{"compound": "alpha-gallium sesquioxide", "space_group": "R-3c, no. 167", "system": "Cl-on-O substitution (ClO), direction-averaged, defect charge +1, carrier-phonon scattering not included", "method": "PBEsol (partly with r2SCAN force constants) + T-matrix and Boltzmann transport", "remark": "the same calculation in r2SCAN missed its lab check on dopants that give free carriers; the defect's scattering is probably a little low", "defect density required to reduce the lattice thermal conductivity by 10% at room temperature [cm^-3]": 1.1e+20}